Simulation summary

The (110) face of NaCaP (F-43m) was studied in r2SCAN+rVV10, where its IP equals 4.0 eV.

The (001) face of MgW2S7 (C2) was studied in r2SCAN+rVV10, where its IP equals 6.9 eV.

The (001) face of Cs2YbI4 (I4/mmm) was studied in r2SCAN+rVV10, where its IP equals 2.6 eV.

The (100) face of PbHfO4 (Cmmm) was studied in r2SCAN+rVV10, where its IP equals 7.5 eV.

The (001) surface of Ba2(O2)Cl2 (C2/m) was studied in vdW-DF-cx, where its IP equals 7.1 eV.

The (100) surface of NbOF3 (Cmcm) was studied in r2SCAN+rVV10, where its IP equals 10.0 eV.

The (001) face of RhGeTe (Pbca) was studied in r2SCAN+rVV10, where its IP equals 5.3 eV.

Within r2SCAN+rVV10, the (001) face of magnesium chloride (P4_2/nmc) is found to have an IP of 8.3 eV.